First-principles data

DFT-HSE06 gives a (001)-oriented surface of Sc<sub>2</sub>As (space group P4/nmm, #129) (22.3-Å-thick slab) a work function φ of 2.44 eV.